Computed values

gaseous NbCl5(thf)⁻, doublet, anion of: pentachloro(tetrahydrofuran)niobium by ωB97X-D3(BJ) -> zero-point energy 3.429 eV